Simulation summary

According to rigid-ion Morse (force field), rock-salt SrO in Fm3̄m, No. 225 ((111) plane strained biaxially by +0.5%) has an elastic strain energy of 0.298 meV per atom and a direction-averaged in-plane stress σip (positive for tension) of 0.559 GPa.
At the LAK level, InGaP₂ in P3m1, No. 156 (+2.4% [0001] uniaxial strain) shows an elastic strain energy of 5.195 meV per atom and an applied uniaxial stress (σ > 0 for tension) of 3.139 GPa.
At the PBE level, alpha-GeTe ((0001) plane strained biaxially by -2%) shows an elastic strain energy of 6.716 meV per atom and a direction-averaged in-plane stress σip (positive for tension) of -1.862 GPa.
According to r²SCAN+rVV10, rhombohedral NaN₃ ((0001) plane strained biaxially by -1.6%) has an elastic strain energy of 1.258 meV per atom and a direction-averaged in-plane stress σip (positive for tension) of -0.849 GPa.
According to PET-OMAD-S (machine-learned potential), zinc-blende BeS in F4̄3m, No. 216 (+3% axial strain along [111] at fixed cross-section) has an elastic strain energy of 7.414 meV per atom and an applied uniaxial stress (σ > 0 for tension) of 5.518 GPa.
At the AM05 level, GaBPSb in P3m1, No. 156 (-4.5% axial strain along [0001] at fixed cross-section) shows an elastic strain energy of 30.44 meV per atom and an applied uniaxial stress (σ > 0 for tension) of -11.73 GPa.
According to r2SCAN, zinc-blende ZnSe (+2% axial strain along [111] at fixed cross-section) has an elastic strain energy of 3.084 meV per atom and an applied uniaxial stress (σ > 0 for tension) of 2.317 GPa.
At the PET-OMat-S (machine-learned potential) level, face-centered cubic Pd (+2.4% [001] uniaxial strain) shows an elastic strain energy of 1.212 meV per atom and an applied uniaxial stress (σ > 0 for tension) of 1.064 GPa.
At the PET-OMat-S (machine-learned potential) level, SrGaSiH in P3m1 (+3.6% biaxial strain in the (0001) plane) shows an elastic strain energy of 21.22 meV per atom and a direction-averaged in-plane stress σip (positive for tension) of 4.666 GPa.
At the PBEsol level, vacancy-ordered double perovskite Cs2SnCl6 in Fm-3m (+1% biaxial strain in the (001) plane) shows an elastic strain energy of 0.188 meV per atom and a direction-averaged in-plane stress σip (positive for tension) of 0.166 GPa.
At the EAM (force field) level, L11 PtCu in R3̄m, No. 166 (+4.5% axial strain along [0001] at fixed cross-section) shows an elastic strain energy of 21.43 meV per atom and an applied uniaxial stress (σ > 0 for tension) of 11.71 GPa.
At the PET-OMat-S (machine-learned potential) level, GeSi₃ in P3m1, No. 156 ((0001) plane strained biaxially by -1%) shows an elastic strain energy of 2.651 meV per atom and a direction-averaged in-plane stress σip (positive for tension) of -2.062 GPa.
At the r2SCAN level, sphalerite ZnTe ((001) plane strained biaxially by -1.5%) shows an elastic strain energy of 2.934 meV per atom and a direction-averaged in-plane stress σip (positive for tension) of -1.107 GPa.
At the MACE-MPA-0 (machine-learned potential) level, cubic BAs in F-43m (+4.5% uniaxial strain along [111], other dimensions held) shows an elastic strain energy of 26.14 meV per atom and an applied uniaxial stress (σ > 0 for tension) of 12.89 GPa.
At the GFN1-xTB (tight binding) level, Si₂GeSn in P4̄m2, No. 115 (-1.5% (001) biaxial strain, out-of-plane dimension fixed) shows an elastic strain energy of 5.819 meV per atom and a direction-averaged in-plane stress σip (positive for tension) of -2.537 GPa.
At the LDA level, B2 AgCd (+2.4% [111] uniaxial strain) (remark: doubtful) shows an elastic strain energy of 4.503 meV per atom.
According to PET-MAD-S 1.6 (machine-learned potential), fcc Ir in Fm-3m (-1.5% biaxial strain in the (001) plane) has an elastic strain energy of 10.79 meV per atom and a direction-averaged in-plane stress σip (positive for tension) of -8.211 GPa.
According to SCAN, zinc-blende ZnO (-4.5% axial strain along [111] at fixed cross-section) has an elastic strain energy of 19.54 meV per atom and an applied uniaxial stress (σ > 0 for tension) of -11.21 GPa.
According to PBE, hcp Li in P63/mmc (-1.5% uniaxial strain along [0001]) (remark: doubtful: the k-mesh, or the interpolation on it, may be too coarse) has an elastic strain energy of 0.841 meV per atom and an applied uniaxial stress (σ > 0 for tension) of -0.507 GPa.
According to LDA, rock-salt SrTe in Fm-3m (+3.6% biaxial strain in the (111) plane, other dimensions held) has an elastic strain energy of 20.86 meV per atom and a direction-averaged in-plane stress σip (positive for tension) of 2.784 GPa.
At the GFN1-xTB (tight binding) level, Sn₂GeSi in P4̄m2, No. 115 (+3.6% (001) biaxial strain, out-of-plane dimension fixed) shows an elastic strain energy of 29.98 meV per atom and a direction-averaged in-plane stress σip (positive for tension) of 4.428 GPa.
At the PBEsol level, wurtzite GaN in P63mc (-3% uniaxial strain along [0001]) shows an elastic strain energy of 11.25 meV per atom and an applied uniaxial stress (σ > 0 for tension) of -10.37 GPa.
At the LDA level, graphite (C) in P6₃/mmc, No. 194 ((0001) plane strained biaxially by +2.4%) shows an elastic strain energy of 37.79 meV per atom and a direction-averaged in-plane stress σip (positive for tension) of 27.84 GPa.
At the PET-OMat-S (machine-learned potential) level, MgZnO2 in P-6m2 (-1% uniaxial strain along [1-100]) shows an elastic strain energy of 0.343 meV per atom and an applied uniaxial stress (σ > 0 for tension) of -0.959 GPa.